DFT results

[hybrid DFT (HSE06)] Bi₂ZrO₄Cl₂ in I4/mmm: computed E_g = 3.44 eV
[DFT-PBE] NbRh in P4/mmm: computed E_g = 0.00 eV [lab value: band gap 0 eV (L1_0, a metal, no gap)]
[DD-r2SCANH with spin-orbit coupling] RbGa(HPO₃)₂ in P3̄m1: computed E_g = 8.64 eV
[hybrid DFT (HSE06)] HfGe2N4 in P-3m1: computed E_g = 2.43 eV
[hybrid DFT (HSE06)] Na₃ErCl₆ in P2₁/c (remark: 4f levels left out): computed E_g = 6.83 eV
[DFT-PBE] BaLa₄Y₅ in P6̄m2: computed E_g = 0.00 eV
[hybrid DFT (HSE06)] Rb₂HgO₂ in I4/mmm: computed E_g = 3.52 eV
[DFT (r2SCAN)] KVTeO₅ in P2₁/c, spin-unpolarized: computed E_g = 3.07 eV
[HSE06+D3] LiPbOBr in P4/nmm: computed E_g = 2.79 eV
[hybrid DFT (HSE06)] Ag3RhBr6 in P21/c: computed E_g = 2.11 eV
[DD-r2SCANH] Ca₂Al₆O₁₁ in P4₂/mnm: computed E_g = 8.30 eV
[r2SCAN+rVV10] K₆CuAsO₂ in C2/m: computed E_g = 1.12 eV
[r2SCAN+rVV10] Al₂SeS₂ in I4₁md: computed E_g = 3.29 eV
[hybrid DFT (HSE06)] TlSnF₇ in P2₁: computed E_g = 4.18 eV
[DFT (r2SCAN)] Tl2Ba2S3 in I213: computed E_g = 1.55 eV
[hybrid DFT (HSE06)] RbTe₂O₄Cl in P4/mmm: computed E_g = 1.32 eV